{"formula": "H elimination from adsorbed Si₂H₆ to adsorbed SiH₃SiH₂ on Si-terminated CoSi₂(111) carrying 3.4 EtCp/nm²", "case": "1.49 nm² cell", "xc": "harmonic transition-state theory on optB88-vdW//rev-vdW-DF2", "remark": "the same calculation in rev-vdW-DF2 missed its lab check on clean surfaces' barriers; the layer has a lower arrangement that the search missed; the barrier may be too high, as the path starts above the reactants' lowest state; a lower path may have been missed", "log10(k_1/s⁻¹), forward step, T = 200 °C": -15.2, "log10(k_1/s⁻¹), forward step, T = 300 °C": -10.6, "log10(k_1/s⁻¹), forward step, T = 400 °C": -7.3, "common logarithm of the reaction probability per surface collision from the gas phase at 300 °C, layer blocking not included": -21.5}
{"formula": "splitting of surface-bound Ta(CH₃)(NH)Cl₂ into surface-bound Ta(NH)Cl₂ and CH₃ on the nitrogen-terminated (101̄1) face of the epsilon phase of TaN", "xc": "harmonic transition-state theory on optB88-vdW//rev-vdW-DF2", "remark": "the same calculation in rev-vdW-DF2 missed its lab check on barriers; the barrier may be far too high, as the path may not begin at the reactant's lowest pose; DFT didn't follow the whole path", "log10(k_1/s⁻¹), forward step, T = 200 °C": 5.7, "log10(k_1/s⁻¹), forward step, T = 300 °C": 6.9, "log10(k_1/s⁻¹), forward step, T = 400 °C": 7.8, "log10(k_rev/s⁻¹) at 300 °C, per site at unit coverages": 0.8}
{"formula": "elementary step RhH(PF₃)₄* → Rh(PF₃)₄* + H* on H-covered Rh(111) with 7.6 preadsorbed H atoms per nm²", "case": "1.57 nm² cell", "xc": "harmonic transition-state theory on r2SCAN+rVV10//rev-vdW-DF2", "remark": "the same calculation in rev-vdW-DF2 missed its lab check on clean surfaces' barriers; the slab's lower magnetic state isn't used; may be too fast, as any rise to the separated fragments isn't counted", "log10(k_1/s⁻¹), forward step, T = 200 °C": 11.4, "log10(k_1/s⁻¹), forward step, T = 300 °C": 11.7, "log10(k_1/s⁻¹), forward step, T = 400 °C": 11.9, "common logarithm of the reaction probability per surface collision from the gas phase at 300 °C, layer blocking not included": 0.0}
{"formula": "reaction Si₂H₆* → 2 SiH₃* on Si-terminated tetragonal MoSi₂(112) precovered with 6.5 Br per nm²", "case": "1.24 nm² cell", "xc": "harmonic transition-state theory on rev-vdW-DF2", "remark": "this method missed its lab check on clean surfaces' barriers; the surface itself rearranges; the layer has a lower arrangement that the search missed; DFT didn't follow the whole path", "log10(k_1/s⁻¹), forward step, T = 200 °C": -7.6, "log10(k_1/s⁻¹), forward step, T = 300 °C": -4.4, "log10(k_1/s⁻¹), forward step, T = 400 °C": -2.2}
{"formula": "reaction SiH3CH3* → CH3* + SiH3* on Ru/Si-terminated CsCl-type RuSi(110) precovered with 8.2 CH3 per nm²", "case": "0.97 nm² cell", "xc": "harmonic transition-state theory on rev-vdW-DF2", "remark": "this method missed its lab check on clean surfaces' barriers; the surface itself rearranges; the layer rearranges into a higher form than its reference, and a lower one may exist; the saddle has no imaginary mode on a rigid slab; the saddle is mainly another motion than the bond's breaking", "log10(k_1/s⁻¹), forward step, T = 200 °C": -11.2, "log10(k_1/s⁻¹), forward step, T = 300 °C": -7.1, "log10(k_1/s⁻¹), forward step, T = 400 °C": -4.3, "log10(k_rev/s⁻¹) at 300 °C, per site at unit coverages": 4.3}
{"formula": "elementary step SiH₄* → SiH₃* + H* on Cl-covered Ru(0001) with 6.9 preadsorbed Cl atoms per nm²", "case": "1.02 nm² cell", "xc": "harmonic transition-state theory on rev-vdW-DF2", "remark": "this method missed its lab check on clean surfaces' barriers; it may split as it lands", "log10(k_1/s⁻¹), forward step, T = 200 °C": 11.2, "log10(k_1/s⁻¹), forward step, T = 300 °C": 11.5, "log10(k_1/s⁻¹), forward step, T = 400 °C": 11.7}
{"formula": "reaction of adsorbed N,N'-dimethylacetamidinate with adsorbed H₂O to give adsorbed N,N'-dimethylacetamidine and adsorbed OH on Co(0001)", "case": "HMe-amd: N,N'-dimethylacetamidine, Me-amd: N,N'-dimethylacetamidinate", "xc": "harmonic transition-state theory on r2SCAN+rVV10//rev-vdW-DF2", "remark": "the same calculation in rev-vdW-DF2 missed its lab check on barriers", "log10 k_fwd (s⁻¹ per site, unit coverages) at 200 °C": 8.3, "log10 k_fwd (s⁻¹ per site, unit coverages) at 300 °C": 8.7, "log10 k_fwd (s⁻¹ per site, unit coverages) at 400 °C": 9.1, "log10(k_rev/s⁻¹) at 300 °C, per site at unit coverages": 7.3}
{"formula": "the reaction CH3CH2OH* → CH3CHOH* + H* on Mo(110) precovered with 2.9 (CH3)3CN per nm²", "case": "1.75 nm² cell", "xc": "harmonic transition-state theory on optB88-vdW//rev-vdW-DF2", "remark": "the same calculation in rev-vdW-DF2 missed its lab check on clean surfaces' barriers", "log10(k_1/s⁻¹), forward step, T = 200 °C": 4.8, "log10(k_1/s⁻¹), forward step, T = 300 °C": 6.0, "log10(k_1/s⁻¹), forward step, T = 400 °C": 6.9, "log10(k_rev/s⁻¹) at 300 °C, per site at unit coverages": 2.7}
{"formula": "surface reaction Al(CH₃CH(CH₂)CH₃)(Me-amd)(ads) → Al(Me-amd)(ads) + CH₃CH(CH₂)CH₃(ads) on RuAl(110) (Al/Ru termination)", "case": "Me-amd: N,N'-dimethylacetamidinate", "xc": "harmonic transition-state theory on optB88-vdW//rev-vdW-DF2", "remark": "the same calculation in rev-vdW-DF2 missed its lab check on barriers", "log10(k_1/s⁻¹), forward step, T = 200 °C": 9.1, "log10(k_1/s⁻¹), forward step, T = 300 °C": 9.9, "log10(k_1/s⁻¹), forward step, T = 400 °C": 10.4, "log10(k_rev/s⁻¹) at 300 °C, per site at unit coverages": 9.8}
{"formula": "reaction AlH(EtCp)* → Al(EtCp)* + H* on Al/Co-terminated CoAl(110)", "xc": "harmonic transition-state theory on RPBE//rev-vdW-DF2", "remark": "an adsorbate's ring lies on the surface, and has nearly left its metal", "log10(k_1/s⁻¹), forward step, T = 200 °C": 12.8, "log10(k_1/s⁻¹), forward step, T = 300 °C": 12.8, "log10(k_1/s⁻¹), forward step, T = 400 °C": 12.9}
{"formula": "reaction Mo(C6H6)2* → Mo(cyclo[CCHCHCHCHCH])(C6H6)* + H* on Si-terminated Mo5Si3(110)", "xc": "harmonic transition-state theory on RPBE//rev-vdW-DF2", "log10(k_1/s⁻¹), forward step, T = 200 °C": -0.9, "log10(k_1/s⁻¹), forward step, T = 300 °C": 1.4, "log10(k_1/s⁻¹), forward step, T = 400 °C": 3.1, "log10(k_rev/s⁻¹) at 300 °C, per site at unit coverages": -8.4, "log10 of the reaction probability per incident gas molecule at 300 °C": -14.1}
{"formula": "the reaction SiH2Cl2* → SiHCl2* + H* on Si-terminated IrSi(011) (axes b < a < c) precovered with 10.2 F per nm²", "case": "1.57 nm² cell", "xc": "harmonic transition-state theory on RPBE//rev-vdW-DF2", "remark": "the surface itself rearranges; the layer rearranges into a lower form than its reference; an adsorbed state may be short-lived; it may split as it lands; the layer has a lower arrangement that the search missed; counts from the reactant's rearranged layer; the search may have missed a lower arrangement of the layer; may include a further rebuilding of the surface; the reactant is unbound in this method, so this means little", "log10(k_1/s⁻¹), forward step, T = 200 °C": 5.4, "log10(k_1/s⁻¹), forward step, T = 300 °C": 6.6, "log10(k_1/s⁻¹), forward step, T = 400 °C": 7.4}
{"formula": "NH* + O* → OH* + N* on NiAl (100), Al-terminated surface", "xc": "harmonic transition-state theory on rev-vdW-DF2", "remark": "this method missed its lab check on barriers", "log10 k_fwd (s⁻¹ per site, unit coverages) at 200 °C": 0.5, "log10 k_fwd (s⁻¹ per site, unit coverages) at 300 °C": 2.6, "log10 k_fwd (s⁻¹ per site, unit coverages) at 400 °C": 4.1, "log10(k_rev/s⁻¹) at 300 °C, per site at unit coverages": 3.8}
{"formula": "the reaction Cu(P(CH3)3)(Cp)* → Cu(P(CH3)3)* + (Cp)* on Al-terminated θ-CuAl2(001) precovered with 6.0 C2H5 per nm²", "case": "1.83 nm² cell", "xc": "harmonic transition-state theory on r2SCAN+rVV10//rev-vdW-DF2", "remark": "the same calculation in rev-vdW-DF2 missed its lab check on clean surfaces' barriers; the surface itself rearranges; it may split as it lands; the saddle has no imaginary mode on a rigid slab; the layer rearranges into a higher form than its reference, and a lower one may exist; the search may have missed a lower arrangement of the layer; getting through the layer probably has a higher barrier; may be too fast, as any rise to the separated fragments isn't counted", "log10(k_1/s⁻¹), forward step, T = 200 °C": -7.7, "log10(k_1/s⁻¹), forward step, T = 300 °C": -4.7, "log10(k_1/s⁻¹), forward step, T = 400 °C": -2.6}
{"formula": "elementary step Pt(CH₂CHCH₂)₂* + * → Pt(CH₂CHCH₂)* + CH₂CHCH₂* on Pt(111)", "xc": "harmonic transition-state theory on rev-vdW-DF2", "remark": "this method missed its lab check on barriers", "log10(k_1/s⁻¹), forward step, T = 200 °C": 8.1, "log10(k_1/s⁻¹), forward step, T = 300 °C": 9.0, "log10(k_1/s⁻¹), forward step, T = 400 °C": 9.7, "log10(k_rev/s⁻¹) at 300 °C, per site at unit coverages": 6.6, "log10 of the reaction probability per incident gas molecule at 300 °C": 0.0}
{"formula": "decomposition of adsorbed SiHF₂ to adsorbed SiHF and adsorbed F on silicon-terminated HfSi(210) (indexed with b < c < a)", "xc": "harmonic transition-state theory on r2SCAN+rVV10//rev-vdW-DF2", "remark": "the same calculation in rev-vdW-DF2 missed its lab check on barriers", "log10(k_1/s⁻¹), forward step, T = 200 °C": 9.2, "log10(k_1/s⁻¹), forward step, T = 300 °C": 9.8, "log10(k_1/s⁻¹), forward step, T = 400 °C": 10.3, "log10(k_rev/s⁻¹) at 300 °C, per site at unit coverages": 7.9}
{"formula": "the reaction Zr(C2H5)Br3* → Zr(C2H4)Br3* + H* on Al-terminated D023-ZrAl3(110)", "xc": "harmonic transition-state theory on RPBE//rev-vdW-DF2", "remark": "the barrier may be too low, as DFT didn't follow the whole path", "log10(k_1/s⁻¹), forward step, T = 200 °C": 7.3, "log10(k_1/s⁻¹), forward step, T = 300 °C": 8.3, "log10(k_1/s⁻¹), forward step, T = 400 °C": 9.0, "log10(k_rev/s⁻¹) at 300 °C, per site at unit coverages": 7.8}
{"formula": "CH₂CH* → CH₂* + CH* on Si/Ti-terminated Ti₅Si₃(0001)", "xc": "harmonic transition-state theory on optB88-vdW//rev-vdW-DF2", "remark": "the same calculation in rev-vdW-DF2 missed its lab check on barriers; the program warned about an electronic state", "log10(k_1/s⁻¹), forward step, T = 200 °C": 2.8, "log10(k_1/s⁻¹), forward step, T = 300 °C": 4.7, "log10(k_1/s⁻¹), forward step, T = 400 °C": 6.0, "log10(k_rev/s⁻¹) at 300 °C, per site at unit coverages": -1.0}
{"formula": "the reaction NH3* → NH2* + H* on Ir(111) precovered with 1.2 (Cp) per nm²", "case": "1.61 nm² cell", "xc": "harmonic transition-state theory on r2SCAN+rVV10//rev-vdW-DF2", "remark": "the same calculation in rev-vdW-DF2 missed its lab check on clean surfaces' barriers", "log10(k_1/s⁻¹), forward step, T = 200 °C": 0.6, "log10(k_1/s⁻¹), forward step, T = 300 °C": 2.7, "log10(k_1/s⁻¹), forward step, T = 400 °C": 4.2, "log10(k_rev/s⁻¹) at 300 °C, per site at unit coverages": 4.3}
{"formula": "dissociation of adsorbed MoF₆ into adsorbed MoF₅ and adsorbed F on the Si-terminated (110) surface of Mo₃Si precovered with 14.8 F per nm²", "case": "1.35 nm² cell", "xc": "harmonic transition-state theory on RPBE//rev-vdW-DF2", "remark": "the surface itself rearranges; the layer has a lower arrangement that the search missed; the saddle has no imaginary mode on a rigid slab; the layer rearranges into a higher form than its reference, and a lower one may exist; may include a further rebuilding of the surface; the reactant is unbound in this method, so this means little", "log10(k_1/s⁻¹), forward step, T = 200 °C": 5.2, "log10(k_1/s⁻¹), forward step, T = 300 °C": 6.4, "log10(k_1/s⁻¹), forward step, T = 400 °C": 7.3}
{"formula": "the reaction Ti(NH2)Cp2* + H* → Ti(NH2)(Cp)* + CpH* on N/Ti-terminated TiN(100)", "xc": "harmonic transition-state theory on r2SCAN+rVV10//rev-vdW-DF2", "remark": "the same calculation in rev-vdW-DF2 missed its lab check on barriers; the saddle is only one stage's, and another may be higher; the barrier may be far too high, as the path may not begin at the reactant's lowest pose; DFT didn't follow the whole path", "log10 k_fwd (s⁻¹ per site, unit coverages) at 200 °C": -0.1, "log10 k_fwd (s⁻¹ per site, unit coverages) at 300 °C": 2.1, "log10 k_fwd (s⁻¹ per site, unit coverages) at 400 °C": 3.7, "log10(k_rev/s⁻¹) at 300 °C, per site at unit coverages": 6.5}
{"formula": "the reaction Ni(iPr-dad)2* → Ni(iPr-dad)* + iPr-dad* on Ni/Si-terminated NiSi(111) precovered with 2.6 H per nm²", "case": "1.54 nm² cell, iPr-dad: 1,4-diisopropyl-1,4-diazabutadiene", "xc": "harmonic transition-state theory on r2SCAN+rVV10//rev-vdW-DF2", "remark": "the same calculation in rev-vdW-DF2 missed its lab check on clean surfaces' barriers; the layer rearranges into a higher form than its reference, and a lower one may exist; DFT didn't follow the whole path; the saddle is mainly another motion than the bond's breaking; may be too fast, as any rise to the separated fragments isn't counted", "log10(k_1/s⁻¹), forward step, T = 200 °C": 3.2, "log10(k_1/s⁻¹), forward step, T = 300 °C": 4.7, "log10(k_1/s⁻¹), forward step, T = 400 °C": 5.8}
{"formula": "Cl loss from SiH₂Cl₂* to give SiH₂Cl* and Cl* on the Si-terminated (111) facet of NiSi₂ already carrying 15.6 Ni adatoms per nm²", "case": "1.15 nm² cell", "xc": "harmonic transition-state theory on optB88-vdW//rev-vdW-DF2", "remark": "the same calculation in rev-vdW-DF2 missed its lab check on clean surfaces' barriers; an adsorbed state may be short-lived; it may split as it lands", "log10(k_1/s⁻¹), forward step, T = 200 °C": 9.3, "log10(k_1/s⁻¹), forward step, T = 300 °C": 9.9, "log10(k_1/s⁻¹), forward step, T = 400 °C": 10.3}
{"formula": "the reaction NiCp(NO)* → Ni(NO)* + (Cp)* on Ni-terminated δ-Ni2Si(100) (axes b < a < c) precovered with 7.6 H per nm²", "case": "1.05 nm² cell", "xc": "harmonic transition-state theory on r2SCAN+rVV10//rev-vdW-DF2", "remark": "the same calculation in rev-vdW-DF2 missed its lab check on clean surfaces' barriers; the layer rearranges into a higher form than its reference, and a lower one may exist; the barrier may be too high, as the path starts above the reactants' lowest state; may be too fast, as any rise to the separated fragments isn't counted", "log10(k_1/s⁻¹), forward step, T = 200 °C": -2.6, "log10(k_1/s⁻¹), forward step, T = 300 °C": 0.1, "log10(k_1/s⁻¹), forward step, T = 400 °C": 2.0}